Relaxed structures from a DFT study of Co on Nb's site at the 1/2⟨111⟩ edge dislocation in Nb (Im-3m)

They can include metastable forms and reference structures, such as a clean host or a free molecule. Learned potentials proposed many of the starting structures, and made any amorphous part.

The defect in the dipole's cell (CoNb413), relaxed in PBEsol with the first 234 atoms held:
414
Lattice="32.6508 0 0 0.5205 27.8185 -2.6723 0 0 8.0168" pbc="T T T"
Nb 3.41 17.716 -1.375
Nb 6.192 17.789 -1.361
Nb 11.879 22.409 -1.353
Nb 14.924 26.809 -1.356
Nb 11.954 26.943 -1.353
Nb 9.033 27.004 -1.351
Nb 8.995 17.804 -1.336
Nb 11.789 17.762 -1.32
Nb 3.279 22.367 -1.34
Nb 6.155 22.422 -1.344
Nb 9.017 22.437 -1.348
Nb 3.171 26.859 -1.346
Nb 6.121 26.969 -1.348
Nb 3.302 5.685 -0.053
Nb 6.39 5.885 -0.086
Nb 30.233 0.993 -0.014
Nb 0.581 1.146 -0.026
Nb 15.481 1.141 0.003
Nb 3.584 1.307 -0.032
Nb 12.477 1.31 0.004
Nb 6.557 1.438 -0.029
Nb 9.505 1.443 -0.002
Nb 21.5 5.403 -0.008
Nb 24.36 5.384 -0.013
Nb 27.224 5.407 -0.016
Nb 18.624 5.462 0.002
Nb 30.104 5.469 -0.021
Nb 0.351 5.561 -0.037
Nb 15.724 5.557 0.021
Nb 12.765 5.692 0.037
Nb 16.091 10.279 -0.03
Nb 32.67 10.267 0.012
Nb 2.693 10.448 0
Nb 13.425 10.468 -0.014
Nb 5.356 10.669 -0.003
Nb 10.761 10.688 -0.009
Nb 8.059 10.792 -0.005
Nb 2.559 15.285 -0.034
Nb 13.566 15.306 0.016
Nb 5.293 15.411 -0.029
Nb 10.831 15.423 0.014
Nb 8.061 15.461 -0.008
Nb 5.227 20.105 -0.019
Nb 8.063 20.132 -0.009
Nb 10.899 20.116 -0.001
Nb 2.25 24.59 0.007
Nb 13.863 24.626 -0.031
Nb 5.172 24.683 -0.001
Nb 8.065 24.728 -0.011
Nb 10.952 24.707 -0.021
Nb 9.659 5.895 0.06
Nb 4.67 8.166 1.25
Nb 7.227 8.385 1.241
Nb 20.5 3.145 1.339
Nb 23.394 3.094 1.328
Nb 26.281 3.11 1.319
Nb 17.57 3.249 1.349
Nb 29.187 3.184 1.31
Nb 32.135 3.3 1.299
Nb 2.482 3.455 1.286
Nb 5.515 3.633 1.29
Nb 8.533 3.694 1.328
Nb 20.587 7.726 1.312
Nb 23.418 7.691 1.316
Nb 26.255 7.699 1.328
Nb 29.085 7.746 1.334
Nb 17.778 7.8 1.318
Nb 31.895 7.833 1.331
Nb 15.009 7.916 1.344
Nb 2.006 7.959 1.305
Nb 1.711 12.812 1.332
Nb 4.395 12.996 1.317
Nb 12.624 12.958 1.338
Nb 7.131 13.103 1.322
Nb 9.905 13.091 1.343
Nb 4.333 17.747 1.3
Nb 7.125 17.8 1.319
Nb 9.928 17.796 1.343
Nb 4.239 22.39 1.33
Nb 7.11 22.431 1.327
Nb 9.97 22.432 1.323
Nb 12.837 22.391 1.317
Nb 1.178 26.762 1.334
Nb 15.924 26.755 1.314
Nb 4.16 26.903 1.324
Nb 12.938 26.906 1.319
Nb 7.095 26.991 1.324
Nb 10.002 26.994 1.32
Nb 14.587 3.4 1.363
Nb 11.556 3.588 1.361
Nb 12.324 8.103 1.392
Nb 9.76 8.363 1.449
Nb 12.713 17.734 1.354
Nb 1.583 1.199 2.643
Nb 4.579 1.356 2.639
Nb 7.54 1.46 2.65
Nb 31.067 5.497 2.647
Nb 1.327 5.598 2.631
Nb 4.307 5.744 2.611
Nb 7.445 5.911 2.619
Nb 16.988 10.227 2.637
Nb 3.465 15.334 2.638
Nb 6.213 15.436 2.649
Nb 3.344 20.066 2.65
Nb 11.918 24.685 2.648
Nb 31.23 1.042 2.654
Nb 16.484 1.085 2.673
Nb 13.477 1.254 2.675
Nb 10.491 1.409 2.674
Nb 19.585 5.438 2.669
Nb 22.454 5.392 2.662
Nb 25.314 5.388 2.658
Nb 28.182 5.424 2.655
Nb 16.697 5.521 2.687
Nb 13.761 5.641 2.702
Nb 10.708 5.841 2.738
Nb 0.913 10.322 2.68
Nb 14.311 10.4 2.653
Nb 3.578 10.52 2.668
Nb 11.655 10.622 2.663
Nb 6.257 10.727 2.669
Nb 8.96 10.781 2.669
Nb 11.748 15.392 2.689
Nb 8.987 15.458 2.673
Nb 6.172 20.118 2.656
Nb 9.008 20.131 2.667
Nb 11.842 20.102 2.672
Nb 3.228 24.626 2.676
Nb 6.139 24.705 2.668
Nb 9.026 24.729 2.659
Nb 5.519 8.267 3.889
Nb 21.468 3.121 4.008
Nb 24.356 3.092 3.997
Nb 27.246 3.13 3.988
Nb 18.552 3.208 4.018
Nb 30.165 3.218 3.98
Nb 0.478 3.348 3.967
Nb 15.587 3.345 4.031
Nb 3.492 3.516 3.958
Nb 12.568 3.525 4.036
Nb 6.523 3.672 3.973
Nb 9.539 3.677 4.014
Nb 21.529 7.71 3.985
Nb 24.364 7.689 3.992
Nb 27.2 7.711 4.003
Nb 18.711 7.77 3.987
Nb 30.025 7.771 4.008
Nb 0.172 7.871 3.996
Nb 15.926 7.873 4.006
Nb 2.905 8.016 3.965
Nb 13.208 8.029 4.043
Nb 8.07 8.384 3.988
Nb 2.602 12.876 4
Nb 13.518 12.897 4.004
Nb 5.299 13.046 3.986
Nb 8.057 13.111 4.001
Nb 10.819 13.059 4.019
Nb 5.261 17.772 3.977
Nb 8.06 17.805 4
Nb 10.86 17.782 4.021
Nb 5.198 22.408 4.001
Nb 8.063 22.436 3.999
Nb 10.923 22.423 3.994
Nb 2.176 26.812 4.002
Nb 5.144 26.94 3.997
Nb 13.928 26.86 3.991
Nb 8.065 27.003 3.995
Nb 10.976 26.972 3.992
Nb 10.613 8.295 4.126
Nb 17.484 1.03 5.343
Nb 32.231 1.093 5.322
Nb 14.479 1.197 5.348
Nb 2.585 1.254 5.315
Nb 5.571 1.402 5.312
Nb 11.483 1.362 5.349
Nb 8.523 1.462 5.334
Nb 20.543 5.418 5.339
Nb 23.407 5.386 5.333
Nb 26.268 5.395 5.329
Nb 29.142 5.445 5.326
Nb 32.032 5.528 5.313
Nb 2.31 5.639 5.299
Nb 5.342 5.82 5.266
Nb 15.199 10.337 5.321
Nb 1.804 10.383 5.349
Nb 12.541 10.544 5.335
Nb 4.464 10.599 5.34
Nb 9.86 10.743 5.339
Nb 7.158 10.771 5.339
Nb 4.376 15.377 5.312
Nb 7.136 15.454 5.328
Nb 4.285 20.088 5.324
Nb 7.117 20.128 5.332
Nb 9.954 20.126 5.343
Nb 12.782 20.083 5.344
Nb 4.203 24.656 5.346
Nb 7.102 24.72 5.337
Nb 9.988 24.722 5.328
Nb 12.888 24.658 5.317
Nb 17.661 5.49 5.352
Nb 14.746 5.596 5.37
Nb 11.752 5.76 5.393
Nb 8.58 5.912 5.356
Nb 31.768 10.217 5.36
Nb 9.91 15.445 5.353
Nb 12.66 15.353 5.362
Nb 31.147 3.257 6.648
Nb 1.477 3.4 6.634
Nb 4.504 3.579 6.631
Nb 3.794 8.084 6.621
Nb 6.368 8.347 6.551
Nb 22.432 3.104 6.676
Nb 25.318 3.097 6.667
Nb 19.529 3.174 6.687
Nb 28.215 3.155 6.657
Nb 16.581 3.294 6.699
Nb 13.58 3.459 6.709
Nb 10.547 3.64 6.699
Nb 7.53 3.692 6.659
Nb 19.647 7.746 6.658
Nb 22.473 7.699 6.658
Nb 25.31 7.691 6.669
Nb 28.143 7.726 6.677
Nb 16.848 7.834 6.669
Nb 30.961 7.8 6.679
Nb 1.093 7.912 6.66
Nb 14.101 7.968 6.701
Nb 8.903 8.386 6.742
Nb 14.409 12.833 6.669
Nb 3.497 12.938 6.667
Nb 11.725 13.014 6.689
Nb 6.211 13.083 6.66
Nb 8.982 13.107 6.681
Nb 11.458 8.194 6.768
Nb 27.952 17.243 -1.36
Nb 30.621 17.441 -1.368
Nb 0.663 17.592 -1.377
Nb 20.651 22.071 -1.377
Nb 17.66 22.236 -1.378
Nb 14.756 22.341 -1.363
Nb 20.945 26.456 -1.359
Nb 17.938 26.637 -1.359
Nb 22.568 17.088 -1.344
Nb 25.259 17.083 -1.334
Nb 19.926 17.331 -1.332
Nb 17.257 17.515 -1.327
Nb 14.547 17.661 -1.318
Nb 23.899 21.772 -1.331
Nb 27.107 22.001 -1.305
Nb 30.117 22.164 -1.317
Nb 33.038 22.28 -1.331
Nb 23.897 26.334 -1.348
Nb 26.829 26.393 -1.333
Nb 29.815 26.548 -1.329
Nb 32.826 26.71 -1.335
Nb 21.997 19.596 -0.09
Nb 21.445 0.846 -0.002
Nb 24.351 0.808 -0.008
Nb 27.264 0.864 -0.012
Nb 18.487 0.974 -0.001
Nb 24.371 10.02 -0.018
Nb 27.171 10.048 0.005
Nb 18.806 10.143 -0.04
Nb 21.574 10.051 -0.038
Nb 29.944 10.135 0.014
Nb 24.379 14.716 -0.018
Nb 21.631 14.795 -0.027
Nb 27.131 14.783 -0.009
Nb 29.83 14.947 -0.023
Nb 18.937 14.967 -0.009
Nb 16.263 15.145 0.005
Nb 32.507 15.122 -0.029
Co 24.385 19.184 -0.019
Nb 19.285 19.834 -0.034
Nb 29.483 19.807 0.003
Nb 32.244 19.94 -0.018
Nb 2.4 20.038 -0.024
Nb 16.524 19.967 -0.009
Nb 13.724 20.06 -0.001
Nb 22.891 24.101 -0.032
Nb 25.866 24.089 0.009
Nb 19.845 24.31 -0.047
Nb 28.909 24.279 0.024
Nb 16.824 24.494 -0.042
Nb 31.932 24.457 0.019
Nb 26.772 19.577 0.056
Nb 23.448 12.373 1.31
Nb 26.223 12.386 1.334
Nb 20.693 12.454 1.297
Nb 28.976 12.48 1.34
Nb 17.98 12.596 1.306
Nb 31.682 12.637 1.336
Nb 15.303 12.774 1.32
Nb 23.505 17.089 1.299
Nb 26.197 17.078 1.308
Nb 20.815 17.264 1.325
Nb 28.843 17.308 1.299
Nb 18.15 17.465 1.338
Nb 31.516 17.491 1.298
Nb 1.576 17.637 1.294
Nb 24.85 21.768 1.292
Nb 21.651 22.02 1.276
Nb 18.643 22.193 1.29
Nb 1.356 22.31 1.337
Nb 15.724 22.311 1.305
Nb 24.867 26.331 1.333
Nb 21.932 26.411 1.318
Nb 27.815 26.432 1.344
Nb 18.939 26.583 1.311
Nb 30.814 26.599 1.341
Nb 15.462 17.616 1.351
Nb 28.104 22.045 1.351
Nb 31.1 22.205 1.351
Nb 22.717 19.502 2.505
Nb 22.502 10.033 2.639
Nb 19.722 10.102 2.632
Nb 22.531 14.745 2.647
Nb 30.725 15 2.646
Nb 0.753 15.178 2.641
Nb 20.143 19.76 2.614
Nb 0.532 19.973 2.648
Nb 20.86 24.239 2.639
Nb 17.83 24.437 2.628
Nb 14.846 24.588 2.639
Nb 22.418 0.822 2.67
Nb 25.317 0.814 2.66
Nb 19.48 0.925 2.67
Nb 28.246 0.9 2.659
Nb 25.305 10.02 2.662
Nb 28.1 10.067 2.681
Nb 30.859 10.174 2.686
Nb 25.296 14.72 2.662
Nb 28.048 14.818 2.663
Nb 19.827 14.899 2.657
Nb 17.154 15.083 2.672
Nb 14.47 15.256 2.686
Nb 25.211 19.382 2.693
Nb 27.743 19.643 2.697
Nb 30.414 19.848 2.662
Nb 17.435 19.928 2.656
Nb 14.656 20.033 2.671
Nb 23.876 24.082 2.655
Nb 26.883 24.149 2.677
Nb 29.922 24.341 2.695
Nb 32.927 24.506 2.687
Nb 21.603 12.41 3.97
Nb 24.375 12.368 3.989
Nb 27.149 12.403 4.011
Nb 18.877 12.54 3.975
Nb 29.882 12.526 4.012
Nb 16.192 12.711 3.987
Nb 32.575 12.694 4.008
Nb 24.381 17.025 3.991
Nb 21.696 17.176 3.995
Nb 27.07 17.16 3.986
Nb 19.038 17.392 4.009
Nb 29.732 17.367 3.977
Nb 32.41 17.543 3.968
Nb 16.365 17.568 4.022
Nb 2.486 17.679 3.967
Nb 13.636 17.7 4.027
Nb 22.749 21.91 3.962
Nb 26.005 21.897 4.023
Nb 19.649 22.139 3.976
Nb 29.109 22.111 4.014
Nb 32.069 22.243 4.013
Nb 2.316 22.34 4.005
Nb 16.692 22.274 3.976
Nb 13.798 22.368 3.987
Nb 22.914 26.366 3.994
Nb 25.849 26.354 4.008
Nb 19.939 26.524 3.983
Nb 28.818 26.494 4.018
Nb 16.93 26.699 3.984
Nb 31.822 26.657 4.013
Nb 23.385 0.811 5.338
Nb 26.288 0.833 5.331
Nb 20.465 0.884 5.34
Nb 29.235 0.944 5.33
Nb 23.438 10.021 5.318
Nb 26.24 10.031 5.343
Nb 20.646 10.072 5.305
Nb 17.894 10.183 5.308
Nb 23.461 14.724 5.318
Nb 26.228 14.736 5.333
Nb 20.715 14.833 5.318
Nb 28.938 14.881 5.327
Nb 18.043 15.021 5.341
Nb 31.615 15.061 5.318
Nb 1.652 15.235 5.311
Nb 23.56 19.385 5.284
Nb 21.032 19.67 5.29
Nb 18.356 19.876 5.325
Nb 31.335 19.9 5.334
Nb 1.466 20.008 5.321
Nb 15.588 20.001 5.342
Nb 24.881 24.078 5.339
Nb 21.873 24.167 5.317
Nb 18.832 24.374 5.298
Nb 15.83 24.544 5.306
Nb 29.026 10.096 5.357
Nb 15.368 15.2 5.354
Nb 28.628 19.732 5.373
Nb 27.894 24.214 5.355
Nb 30.925 24.401 5.365
Nb 1.263 24.551 5.353
Nb 26.055 19.488 5.474
Nb 22.527 12.391 6.645
Nb 19.78 12.492 6.645
Nb 25.301 12.37 6.67
Nb 28.06 12.444 6.685
Nb 30.782 12.58 6.684
Nb 17.083 12.654 6.657
Nb 0.816 12.756 6.678

The defect in the dipole's cell (CoNb413), relaxed in PBEsol with the first 234 atoms held:
414
Lattice="32.6508 0 0 0.5205 27.8185 -2.6723 0 0 8.0168" pbc="T T T"
Nb 6.192 17.789 -1.361
Nb 11.879 22.409 -1.353
Nb 14.924 26.809 -1.356
Nb 11.954 26.943 -1.353
Nb 9.033 27.004 -1.351
Nb 8.995 17.804 -1.336
Nb 11.789 17.762 -1.32
Nb 6.155 22.422 -1.344
Nb 9.017 22.437 -1.348
Nb 3.171 26.859 -1.346
Nb 6.121 26.969 -1.348
Nb 3.302 5.685 -0.053
Nb 6.39 5.885 -0.086
Nb 18.482 0.978 -0.004
Nb 0.581 1.146 -0.026
Nb 15.481 1.141 0.003
Nb 3.584 1.307 -0.032
Nb 12.477 1.31 0.004
Nb 6.557 1.438 -0.029
Nb 9.505 1.443 -0.002
Nb 21.5 5.403 -0.008
Nb 24.36 5.384 -0.013
Nb 27.224 5.407 -0.016
Nb 18.624 5.462 0.002
Nb 30.104 5.469 -0.021
Nb 0.351 5.561 -0.037
Nb 15.724 5.557 0.021
Nb 12.765 5.692 0.037
Nb 16.091 10.279 -0.03
Nb 32.67 10.267 0.012
Nb 2.693 10.448 0
Nb 13.425 10.468 -0.014
Nb 5.356 10.669 -0.003
Nb 10.761 10.688 -0.009
Nb 8.059 10.792 -0.005
Nb 13.566 15.306 0.016
Nb 5.293 15.411 -0.029
Nb 10.831 15.423 0.014
Nb 8.061 15.461 -0.008
Nb 5.227 20.105 -0.019
Nb 8.063 20.132 -0.009
Nb 10.899 20.116 -0.001
Nb 13.72 20.061 -0.001
Nb 13.863 24.626 -0.031
Nb 5.172 24.683 -0.001
Nb 8.065 24.728 -0.011
Nb 10.952 24.707 -0.021
Nb 9.659 5.895 0.06
Nb 4.67 8.166 1.25
Nb 7.227 8.385 1.241
Nb 20.5 3.145 1.339
Nb 23.394 3.094 1.328
Nb 26.281 3.11 1.319
Nb 17.57 3.249 1.349
Nb 29.187 3.184 1.31
Nb 32.135 3.3 1.299
Nb 2.482 3.455 1.286
Nb 5.515 3.633 1.29
Nb 8.533 3.694 1.328
Nb 20.587 7.726 1.312
Nb 23.418 7.691 1.316
Nb 26.255 7.699 1.328
Nb 29.085 7.746 1.334
Nb 17.778 7.8 1.318
Nb 31.895 7.833 1.331
Nb 15.009 7.916 1.344
Nb 2.006 7.959 1.305
Nb 15.299 12.77 1.318
Nb 4.395 12.996 1.317
Nb 12.624 12.958 1.338
Nb 7.131 13.103 1.322
Nb 9.905 13.091 1.343
Nb 4.333 17.747 1.3
Nb 7.125 17.8 1.319
Nb 9.928 17.796 1.343
Nb 4.239 22.39 1.33
Nb 7.11 22.431 1.327
Nb 9.97 22.432 1.323
Nb 12.837 22.391 1.317
Nb 1.178 26.762 1.334
Nb 15.924 26.755 1.314
Nb 4.16 26.903 1.324
Nb 12.938 26.906 1.319
Nb 7.095 26.991 1.324
Nb 10.002 26.994 1.32
Nb 14.587 3.4 1.363
Nb 11.556 3.588 1.361
Nb 12.324 8.103 1.392
Nb 9.76 8.363 1.449
Nb 12.713 17.734 1.354
Nb 1.583 1.199 2.643
Nb 4.579 1.356 2.639
Nb 7.54 1.46 2.65
Nb 31.067 5.497 2.647
Nb 1.327 5.598 2.631
Nb 4.307 5.744 2.611
Nb 7.445 5.911 2.619
Nb 16.988 10.227 2.637
Nb 3.465 15.334 2.638
Nb 6.213 15.436 2.649
Nb 14.843 24.587 2.638
Nb 11.918 24.685 2.648
Nb 31.23 1.042 2.654
Nb 16.484 1.085 2.673
Nb 13.477 1.254 2.675
Nb 10.491 1.409 2.674
Nb 19.585 5.438 2.669
Nb 22.454 5.392 2.662
Nb 25.314 5.388 2.658
Nb 28.182 5.424 2.655
Nb 16.697 5.521 2.687
Nb 13.761 5.641 2.702
Nb 10.708 5.841 2.738
Nb 0.913 10.322 2.68
Nb 14.311 10.4 2.653
Nb 3.578 10.52 2.668
Nb 11.655 10.622 2.663
Nb 6.257 10.727 2.669
Nb 8.96 10.781 2.669
Nb 14.467 15.253 2.684
Nb 11.748 15.392 2.689
Nb 8.987 15.458 2.673
Nb 6.172 20.118 2.656
Nb 9.008 20.131 2.667
Nb 11.842 20.102 2.672
Nb 3.228 24.626 2.676
Nb 6.139 24.705 2.668
Nb 9.026 24.729 2.659
Nb 5.519 8.267 3.889
Nb 21.468 3.121 4.008
Nb 24.356 3.092 3.997
Nb 27.246 3.13 3.988
Nb 18.552 3.208 4.018
Nb 30.165 3.218 3.98
Nb 0.478 3.348 3.967
Nb 15.587 3.345 4.031
Nb 3.492 3.516 3.958
Nb 12.568 3.525 4.036
Nb 6.523 3.672 3.973
Nb 9.539 3.677 4.014
Nb 21.529 7.71 3.985
Nb 24.364 7.689 3.992
Nb 27.2 7.711 4.003
Nb 18.711 7.77 3.987
Nb 30.025 7.771 4.008
Nb 0.172 7.871 3.996
Nb 15.926 7.873 4.006
Nb 2.905 8.016 3.965
Nb 13.208 8.029 4.043
Nb 8.07 8.384 3.988
Nb 2.602 12.876 4
Nb 13.518 12.897 4.004
Nb 5.299 13.046 3.986
Nb 8.057 13.111 4.001
Nb 10.819 13.059 4.019
Nb 13.632 17.699 4.026
Nb 5.261 17.772 3.977
Nb 8.06 17.805 4
Nb 10.86 17.782 4.021
Nb 5.198 22.408 4.001
Nb 8.063 22.436 3.999
Nb 10.923 22.423 3.994
Nb 13.797 22.369 3.985
Nb 2.176 26.812 4.002
Nb 5.144 26.94 3.997
Nb 13.928 26.86 3.991
Nb 8.065 27.003 3.995
Nb 10.976 26.972 3.992
Nb 10.613 8.295 4.126
Nb 17.484 1.03 5.343
Nb 32.231 1.093 5.322
Nb 14.479 1.197 5.348
Nb 2.585 1.254 5.315
Nb 5.571 1.402 5.312
Nb 11.483 1.362 5.349
Nb 8.523 1.462 5.334
Nb 20.543 5.418 5.339
Nb 23.407 5.386 5.333
Nb 26.268 5.395 5.329
Nb 29.142 5.445 5.326
Nb 32.032 5.528 5.313
Nb 2.31 5.639 5.299
Nb 5.342 5.82 5.266
Nb 17.893 10.18 5.306
Nb 15.199 10.337 5.321
Nb 1.804 10.383 5.349
Nb 12.541 10.544 5.335
Nb 4.464 10.599 5.34
Nb 9.86 10.743 5.339
Nb 7.158 10.771 5.339
Nb 4.376 15.377 5.312
Nb 7.136 15.454 5.328
Nb 4.285 20.088 5.324
Nb 7.117 20.128 5.332
Nb 9.954 20.126 5.343
Nb 12.782 20.083 5.344
Nb 4.203 24.656 5.346
Nb 7.102 24.72 5.337
Nb 9.988 24.722 5.328
Nb 12.888 24.658 5.317
Nb 17.661 5.49 5.352
Nb 14.746 5.596 5.37
Nb 11.752 5.76 5.393
Nb 8.58 5.912 5.356
Nb 9.91 15.445 5.353
Nb 12.66 15.353 5.362
Nb 31.147 3.257 6.648
Nb 1.477 3.4 6.634
Nb 4.504 3.579 6.631
Nb 3.794 8.084 6.621
Nb 6.368 8.347 6.551
Nb 22.432 3.104 6.676
Nb 25.318 3.097 6.667
Nb 19.529 3.174 6.687
Nb 28.215 3.155 6.657
Nb 16.581 3.294 6.699
Nb 13.58 3.459 6.709
Nb 10.547 3.64 6.699
Nb 7.53 3.692 6.659
Nb 19.647 7.746 6.658
Nb 22.473 7.699 6.658
Nb 25.31 7.691 6.669
Nb 28.143 7.726 6.677
Nb 16.848 7.834 6.669
Nb 30.961 7.8 6.679
Nb 1.093 7.912 6.66
Nb 14.101 7.968 6.701
Nb 8.903 8.386 6.742
Nb 14.409 12.833 6.669
Nb 3.497 12.938 6.667
Nb 11.725 13.014 6.689
Nb 6.211 13.083 6.66
Nb 8.982 13.107 6.681
Nb 11.458 8.194 6.768
Nb 25.292 17.031 -1.354
Nb 22.606 17.139 -1.351
Nb 27.979 17.2 -1.356
Nb 30.637 17.421 -1.367
Nb 0.669 17.592 -1.377
Nb 3.407 17.717 -1.376
Nb 23.75 21.884 -1.369
Nb 20.624 22.092 -1.375
Nb 17.658 22.234 -1.373
Nb 14.758 22.338 -1.363
Nb 23.897 26.347 -1.353
Nb 20.93 26.48 -1.365
Nb 17.926 26.646 -1.363
Nb 19.939 17.336 -1.34
Nb 17.268 17.516 -1.327
Nb 14.554 17.659 -1.32
Nb 27 21.928 -1.313
Nb 30.082 22.154 -1.33
Nb 33.033 22.282 -1.333
Nb 3.277 22.369 -1.342
Nb 26.832 26.375 -1.339
Nb 29.808 26.537 -1.331
Nb 32.819 26.707 -1.336
Nb 21.919 19.606 -0.077
Nb 24.358 0.807 -0.012
Nb 21.447 0.854 -0.008
Nb 27.266 0.856 -0.018
Nb 30.226 0.986 -0.019
Nb 24.368 10.018 -0.018
Nb 27.169 10.045 0.006
Nb 18.806 10.142 -0.038
Nb 21.571 10.05 -0.035
Nb 29.945 10.129 0.016
Nb 24.378 14.718 -0.019
Nb 21.623 14.796 -0.025
Nb 27.139 14.761 -0.005
Nb 29.84 14.928 -0.015
Nb 18.941 14.967 -0.006
Nb 16.266 15.144 0.005
Nb 32.515 15.115 -0.027
Nb 2.557 15.287 -0.035
Nb 24.451 19.382 -0.038
Nb 19.271 19.825 -0.029
Nb 29.537 19.784 0.022
Nb 32.262 19.944 -0.015
Nb 2.404 20.043 -0.025
Nb 16.519 19.96 -0.008
Nb 22.863 24.135 -0.025
Nb 25.865 24.088 0
Nb 19.822 24.323 -0.05
Nb 28.882 24.256 0.012
Nb 31.912 24.449 0.017
Nb 16.815 24.496 -0.043
Nb 2.243 24.591 0.005
Nb 26.953 19.523 0.129
Nb 23.445 12.377 1.31
Nb 26.219 12.382 1.335
Nb 20.689 12.456 1.304
Nb 28.97 12.478 1.347
Nb 17.979 12.6 1.31
Nb 31.681 12.633 1.341
Nb 1.71 12.815 1.331
Nb 23.477 17.066 1.33
Nb 26.169 17.107 1.339
Nb 20.828 17.276 1.338
Nb 28.859 17.291 1.317
Nb 18.161 17.461 1.342
Nb 31.528 17.493 1.304
Nb 1.576 17.638 1.295
Nb 21.638 22.019 1.286
Nb 18.63 22.194 1.288
Nb 1.35 22.316 1.338
Nb 15.718 22.306 1.304
Nb 24.879 26.33 1.323
Nb 21.933 26.419 1.308
Nb 27.815 26.424 1.336
Nb 18.935 26.586 1.309
Nb 30.81 26.596 1.339
Nb 15.46 17.615 1.351
Nb 24.923 21.766 1.383
Nb 28.081 22.035 1.372
Nb 31.083 22.205 1.352
Nb 22.501 10.036 2.64
Nb 19.723 10.108 2.634
Nb 0.757 15.177 2.642
Nb 22.895 19.552 2.573
Nb 20.201 19.781 2.629
Nb 3.34 20.068 2.649
Nb 23.873 24.084 2.643
Nb 20.835 24.262 2.622
Nb 17.81 24.446 2.625
Nb 22.423 0.825 2.666
Nb 25.325 0.815 2.658
Nb 19.478 0.93 2.668
Nb 28.246 0.895 2.657
Nb 25.302 10.023 2.663
Nb 28.097 10.068 2.684
Nb 30.858 10.174 2.688
Nb 25.295 14.72 2.662
Nb 22.541 14.767 2.65
Nb 28.04 14.816 2.667
Nb 19.838 14.916 2.662
Nb 30.731 14.998 2.65
Nb 17.16 15.088 2.673
Co 25.285 19.193 2.667
Nb 27.678 19.623 2.722
Nb 17.455 19.924 2.657
Nb 30.405 19.855 2.671
Nb 0.528 19.981 2.652
Nb 14.66 20.029 2.67
Nb 26.849 24.109 2.686
Nb 29.898 24.325 2.694
Nb 32.918 24.504 2.686
Nb 21.604 12.425 3.975
Nb 24.367 12.367 3.992
Nb 27.14 12.405 4.015
Nb 18.88 12.547 3.977
Nb 29.883 12.52 4.017
Nb 16.195 12.715 3.988
Nb 32.578 12.693 4.008
Nb 24.417 17.076 3.972
Nb 27.106 17.109 3.983
Nb 21.722 17.217 3.998
Nb 19.052 17.411 4.007
Nb 29.749 17.36 3.973
Nb 32.425 17.543 3.97
Nb 16.37 17.567 4.019
Nb 2.493 17.681 3.966
Nb 25.868 21.782 4.001
Nb 22.628 21.986 3.951
Nb 29.084 22.089 4.022
Nb 19.612 22.151 3.956
Nb 32.067 22.246 4.021
Nb 2.317 22.344 4.007
Nb 16.688 22.273 3.971
Nb 25.849 26.339 4.003
Nb 22.917 26.381 3.986
Nb 19.934 26.535 3.98
Nb 28.804 26.47 4.011
Nb 31.811 26.648 4.008
Nb 16.924 26.703 3.984
Nb 23.617 19.475 5.179
Nb 23.393 0.81 5.337
Nb 26.292 0.829 5.327
Nb 20.465 0.889 5.339
Nb 29.232 0.937 5.327
Nb 23.432 10.024 5.318
Nb 26.235 10.028 5.343
Nb 20.642 10.074 5.307
Nb 23.444 14.728 5.325
Nb 26.213 14.734 5.341
Nb 20.73 14.853 5.329
Nb 28.954 14.859 5.339
Nb 18.051 15.028 5.341
Nb 31.625 15.054 5.319
Nb 1.655 15.233 5.312
Nb 21.048 19.702 5.27
Nb 18.357 19.881 5.319
Nb 31.337 19.896 5.331
Nb 1.468 20.012 5.319
Nb 15.59 19.996 5.339
Nb 24.86 24.076 5.332
Nb 21.848 24.197 5.312
Nb 18.817 24.387 5.296
Nb 15.827 24.545 5.307
Nb 29.023 10.094 5.359
Nb 31.767 10.218 5.359
Nb 15.37 15.201 5.353
Nb 26.11 19.397 5.383
Nb 28.643 19.7 5.359
Nb 27.872 24.183 5.353
Nb 30.911 24.389 5.365
Nb 1.259 24.551 5.355
Nb 22.518 12.389 6.65
Nb 19.781 12.497 6.648
Nb 25.294 12.371 6.672
Nb 28.063 12.429 6.691
Nb 30.785 12.573 6.688
Nb 17.086 12.654 6.657
Nb 0.819 12.752 6.68
